HSE06 run on Ir2CuKS4 (R3m, no. 160) finished: formation enthalpy = -0.6 eV per atom
r²SCAN+rVV10 run on K2ScTe2 (P-3m1) finished: formation enthalpy = -1.2 eV per atom
r²SCAN run on Mg15Ti16OsO48 (R3) finished: formation enthalpy = -3.1 eV per atom
r²SCAN+rVV10 run on Sn4As3 (R-3m, no. 166) finished: formation enthalpy = -0.1 eV per atom